First-principles data

With r2SCAN meta-GGA, we obtain for neutral boron at an interstitial site in RhSnSr [P4/nmm, no. 129] (24 atoms per supercell, pure elements as reference) a formation energy of 0.92 eV.
With vdW-DF3-opt1, we obtain for neutral antisite yttrium on the indium sublattice in InPY2 [R-3m, no. 166] (28 atoms per supercell, pure elements as reference) (remark: doubtful: it includes the strain energy of another functional's geometry) a formation energy of 1.72 eV.
With r²SCAN+rVV10, we obtain for neutral antisite silicon on the nickel sublattice in NiRh4Si2 [R-3m, no. 166] (28 atoms per supercell, pure elements as reference) a formation energy of -1.79 eV.
With DFT (PBEsol), we obtain for neutral antisite selenium on the tellurium sublattice (site 2 of 3) in ordered PbSe0.25Te0.75 [Pm, no. 6] (32 atoms per supercell, pure elements as reference) a formation energy of -0.29 eV.
Calculations on neutral antisite phosphorus on the nitrogen sublattice (site 2 of 2) in Al2Ga2N3P [Cmm2, no. 35] (32 atoms per supercell, pure elements as reference) with HSE06 hybrid DFT yield a formation energy of 1.12 eV.
With MACE-MPA-0 (machine-learned potential), we obtain for a neutral titanium vacancy (next to 6 C) in C3OTi4 [R-3m, no. 166] (32 atoms per supercell, pure elements as reference) a formation energy of 7.03 eV.
With r2SCAN meta-GGA, we obtain for a neutral scandium vacancy in a sheet of BiScTe3 (35 atoms per supercell, pure elements as reference) a formation energy of 5.59 eV.
Calculations on a neutral fluorine vacancy (site 5 of 6) in a sheet of CaF12Sb2 (30 atoms per supercell, pure elements as reference) with SevenNet-0 (machine-learned potential) yield a formation energy of 3.32 eV.